Simulation summary

We ran r2SCAN+rVV10 on C₂H₄ on chlorinated monoclinic HfO₂(1̄11) with 2.3 terminal and 6.9 bridging Cl per nm² (coverage 0.76 × 10¹⁴ cm⁻², molecular state) (remark: not checked against measurements) and found that its adsorption energy (negative if bound) is -0.26 eV.